Task: estimate the r2SCAN+rVV10 result for Ca2Ge(100) on AlSb(111)A, lattice match 3.
Answer: work of separation 1.40 J/m², shortest distance across 2.45 Å and interface dipole -1.82 eV

Q: What does r2SCAN+rVV10 give for TiAl3(101) on Cu(111), lattice match 4?
A: The work of separation is 3.27 J/m², the shortest distance across is 2.31 Å and the contact potential is -0.495 eV.

Task: estimate the r2SCAN+rVV10 result for Fm-3m ScSe(100) on P-31m CaSb2O6(10-12) (remark: this method failed a lab check: work of separation).
Answer: work of separation 2.63 J/m²

Q: What does r2SCAN+rVV10 give for AcH2(111) on Au(111), lattice match 3?
A: The work of separation is 2.31 J/m², the shortest distance across is 3.02 Å and the contact potential is -2.94 eV.

Q: What does r2SCAN+rVV10 give for Pm-3n Mo3Si(100) on P63/mmc Mg(0001), fit 2?
A: The work of separation is 2.30 J/m², the shortest distance across is 2.64 Å and the contact potential is 0.868 eV.

Q: What does r2SCAN+rVV10 give for AlN(0001)A on Zn2SnO4(101) [spinel (111)]?
A: The work of separation is 4.61 J/m², the shortest distance across is 1.80 Å and the interface dipole is -0.257 eV.

Q: What does r2SCAN+rVV10 give for Im-3m Li(110) on R-3m PtCoO2(0001), fit 3?
A: The work of separation is 5.13 J/m², the shortest distance across is 1.91 Å and the contact potential is -4.58 eV.

Task: estimate the r2SCAN+rVV10 result for CdO(100) on MoO3(100).
Answer: work of separation 0.423 J/m², shortest distance across 2.52 Å and interface dipole -1.89 eV

Task: estimate the r2SCAN+rVV10 result for Pm-3m LaPd3(100) on I4/mmm Gd2BiO2(001).
Answer: work of separation 2.96 J/m², shortest distance across 2.68 Å and contact potential 0.854 eV

Q: What does r2SCAN+rVV10 give for NaRhO2(10-14) on SnO2(100)?
A: The work of separation is 1.38 J/m², the shortest distance across is 1.98 Å and the interface dipole is -2.23 eV.

Task: estimate the r2SCAN+rVV10 result for PtCoO2(0001) on Nb3Au(110), lattice match 2.
Answer: work of separation 6.77 J/m², shortest distance across 2.51 Å and contact potential 0.969 eV

Q: What does r2SCAN+rVV10 give for Ta(110) on InAs(110) (remark: this method failed a lab check: work of separation)?
A: The work of separation is 2.57 J/m².

Task: estimate the r2SCAN+rVV10 result for Pca21 HfO2(110) on Cmcm Gd3NbO7(100).
Answer: work of separation 2.58 J/m², shortest distance across 1.92 Å and interface dipole 1.59 eV

Task: estimate the r2SCAN+rVV10 result for I4/mmm In(101) on P63/mmc NiAs(10-10).
Answer: work of separation 1.53 J/m², shortest distance across 2.64 Å and contact potential -1.10 eV

Q: What does r2SCAN+rVV10 give for PtSe2(0001) on Sb2Te2Se(0001) (remark: this method failed a lab check: work of separation)?
A: The work of separation is 0.275 J/m².

Task: estimate the r2SCAN+rVV10 result for PaAs(100) on Ru(10-10).
Answer: work of separation 4.63 J/m², shortest distance across 2.38 Å and contact potential -1.54 eV